Crystal & Space group & System & Functional & Remark & Result \\
\hline
bare hexagonal La2O3(0001) & - & N atom (bonded to 2 C and Hf) of intact adsorbed Hf(NMe2)4, coverage 0.83 per nm² & r2SCAN ΔSCF on r2SCAN+rVV10 geometries & not checked against measurements & ΔBE_initial(N 1s) relative to N bound to 2 C and Hf in gas-phase TDMAHf -0.31 eV \\
Si(CH$_{2}$SiH$_{3}$)(OH)$_{2}$–NHSiH$_{3}$ + H2O (aqueous Si–N cleavage assisted by NH$_{3}$, SiCN cluster model) & - & with 3 extra explicit water molecules and 1 M etchant, via an associative route other than the lowest route identified & ωB97M-V/C-PCM//B3LYP-D4 & this method missed its lab check; ωB97M-V's Si-N barriers are far below those from measured etch rates & ΔG‡ at 25 °C (maximum rise in G from the reactants or any prior minimum) 91.6 kJ mol⁻¹ \\
bare Pt(111) surface & - & surface Pt atom (bonded to 9 Pt, and to C and O of the adsorbate; 0.4 Å above the adsorbate-free surface's top heavy atom) beside the adsorbed product of the step OMe* → O* + CH3* (earlier: OMe is adsorbed alone), adsorbate coverage of 0.94 per nm² & r2SCAN ΔSCF on r2SCAN+rVV10 geometries & the program warned about the relaxation's electronic state; the product may have lower forms & Pt 4f7/2 binding energy (referenced to the Fermi level, calibrated to one measured line) 71.78 eV; ΔBE(Pt 4f7/2) vs. the substrate peak 0.72 eV; Pt 4f7/2 BE shift from the substrate line (initial-state part only) 0.34 eV; final-state contribution to the Pt 4f7/2 core-level shift relative to the substrate peak 0.38 eV \\
Pd diffusion along the Σ7 (21-30)[0001] symmetric tilt grain boundary in hcp Ru & - & - & RPBE & the same calculation in r2SCAN missed its lab check; may depend on the cell's width & diffusion barrier of the Pd interstitial or interstitialcy along [4$\bar{5}$10] 3.42 eV \\
bare α-Al2O3(0001) & - & surface Al atom (bonded to 3 O, and to Co of the adsorbate; 0.4 Å above the adsorbate-free surface's top heavy atom) beside the adsorbed product of the step CCTBA → CO* + C11H10Co2O5* (CCTBA dissociates at its Co-C bond), coverage 0.73 per nm² & HSE06 ΔSCF on r2SCAN+rVV10 geometries & its lab check passed, but had no case like this; the product may have lower forms & ΔBE(Al 2p3/2) vs. the substrate peak -0.52 eV \\
CH$_{3}$OH* dissociation to CH$_{3}$O* + H* on I/Mo(321) with 6.3 I atoms/nm² & - & slab area 1.11 × 10⁻¹⁴ cm² per cell & optB88-vdW//rev-vdW-DF2 & the same calculation in rev-vdW-DF2 missed its lab check on clean surfaces' barriers; the layer rearranges into a higher form than its reference, and a lower one may exist & activation barrier relative to the adsorbed reactant 0.53 eV; reverse activation barrier from the separately adsorbed products 1.73 eV; TS energy shift, covered minus clean surface, gas-referenced 0.48 eV \\
alpha-quartz SiO2 & P3221 & Al on Si's site next to a vacancy of O, net spin 0 μB at charge +1 and 1 μB at charge 0, in a metastable form at charge +1 & DD-r2SCAN & it has rearranged away from the named sites; one charge is never the lowest (negative U) & charge-state transition level (+/0) referenced to the VBM 5.42 eV; donor ionization energy (+/0) 5.16 eV \\
Si(SiH$_{3}$)F$_{2}$-H cluster (silicon model) with its Si-H bond oxidized by H$_{2}$O$_{2}$ and NH$_{3}$ in aqueous solution & - & 3 more explicit waters, c(etchant) = 1 mol/L, etchant preassembled, oxidation in multiple steps & PBE0-D3(BJ)/SMD//B3LYP-D4 & this method missed its lab check; the change with temperature is unreliable & log10 of the per-bond transition state theory rate in s⁻¹ at 80 °C with 1 M preformed etchant complex 5.2 \\
gaseous Co(allyl) & - & name: (allyl)cobalt & B2GP-PLYP-D3(BJ)//ωB97X-D3(BJ) & not checked against measurements; a ground state's spin is unsure; an electronic state is unsure; this method's vertical and adiabatic electronic energies are in an impossible order, so at least one is poor & AEA 0.05 eV \\
monoclinic HfO2 & P21/c & C on O's site next to La on Hf's site, on the O site with 4 Hf neighbours at a mean 2.20 Å, net spin 1 μB at charge 0 and 0 μB at charge -1 & DD-r2SCAN & such values missed their lab check & vertical emission energy for radiative capture of an electron by the defect in charge state 0 1.68 eV; Franck-Condon photoionization energy for electron release from charge -1 4.02 eV \\
a-Si$_{3}$N$_{4}$ with 4.3 NH$_{2}$/nm² and 4.3 NH/nm² & - & etch step (*N)3SiF + HF(g) + HF(g) → (*N)2SiF2 + *NH + HF(g) (HF breaking the Si-N back bond, with a second HF as the proton's relay), reacting Si: initial d(Si-F) = 1.60 Å, d(Si-N) = 1.73, 1.76, 1.78 Å, 1.78 Å bond broken, 1.16 nm² supercell & RPBE//r2SCAN+rVV10 & r2SCAN+rVV10 missed its lab check on barriers; a higher saddle may lie on the way; its edge-sharing tetrahedra may be unusually reactive; one patch of a glass that a learned potential made; one site of one small amorphous model; the surface is metastable, as it has a lower form & transition-state energy minus the sum of the isolated reactant energies 0.05 eV; backward barrier from the surface-bound products 1.78 eV \\
NiAl intermetallic & Pm$\bar{3}$m, #221 & randomly distributed Zn_Al substitutional defects, defect-to-lattice-site ratio 11.8:100, corresponding to 24% of the aluminum positions & PBEsol & - & typical Zn–Zn nearest-neighbor distance 2.84 Å; typical interatomic distance from zinc to the closest aluminum atom 2.84 Å; typical interatomic distance from zinc to the closest nickel atom 2.48 Å; typical Al–Al nearest-neighbor distance 2.85 Å; typical interatomic distance from aluminum to the closest nickel atom 2.45 Å; typical Ni–Ni nearest-neighbor distance 2.82 Å \\
amorphous InGaZnO$_{4}$ & - & In atom (neighbours O at 2.06, 2.14, 2.16, 2.20 and 2.20 Å; H at 2.17 Å; nearest metal Ga at 2.97 Å; 2.17 Å from the defect) at an O vacancy holding one H (charge 0; as H on metal; the missing O was bonded to 3 In and 1 Zn; nearest metals Zn at 1.8 Å, In at 1.9 Å, In at 2.3 Å, In at 2.3 Å and Ga at 3.5 Å) & r²SCAN & not checked against measurements; a learned potential made the glass; it may ionize in a larger cell; this method's Ga and In couplings were 30 to 70% too small in two measured radicals; the isotropic part lacks core polarization; this form is never the stable one in HSE06 & isotropic part of the ¹¹⁵In hyperfine tensor 235 MHz; ¹¹⁵In A-tensor principal value (smallest by absolute value) 227 MHz; ¹¹⁵In hyperfine interaction along the principal axis of second-strongest coupling 228 MHz; principal ¹¹⁵In hyperfine coupling constant of greatest magnitude 249 MHz \\
reaction 5 Ti(CH3)Cl3(g) + 27/2 Si2Cl6(g) + 5/2 H2(g) → Ti5Si3(s) + 24 SiCl4(g) + 5 CH4(g) & - & - & rev-vdW-DF2 & this method missed its lab check, putting depositions too far uphill & electronic reaction energy ΔE$_{r}$ -3.83 eV; Δ$_{r}$G at 200 °C, p$_{i}$ = 1 bar for every gas -6.70 eV; Δ$_{r}$G at 300 °C, p$_{i}$ = 1 bar for every gas -7.28 eV; Δ$_{r}$G at 400 °C, p$_{i}$ = 1 bar for every gas -7.83 eV \\
amorphous In-Ga-Zn-O (In:Ga:Zn = 1:3:2) & - & O atom (bonded to 2 In and 1 Ga at 1.78 to 2.13 Å), quenched structure 8, no defects & HSE06 on r2SCAN geometries & such values missed their lab check; a learned potential made the glass & ¹⁷O quadrupole coupling C_Q (eQV_zz/h) 5.97 MHz \\
amorphous In-Ga-Zn-O (In:Ga:Zn = 1:2:1) & - & O atom (bonded to 2 In and 2 Zn; 3.31 Å from the defect) at an O vacancy holding one H (charge +1; as H on metal; the missing O was bonded to 1 In and 2 Ga; nearest metals Ga at 1.6 Å, Ga at 2.8 Å, In at 2.8 Å, In at 2.9 Å and Zn at 3.2 Å) & r²SCAN & not checked against measurements; a learned potential made the glass; without the cell's charged background, about 0.2 eV higher per unit of positive charge; with the core hole its sign may differ & initial-state O 1s binding energy relative to the average for oxygen in the defect-free film -0.29 eV; change in the atom's initial-state O 1s binding energy on introducing the defect 0.12 eV \\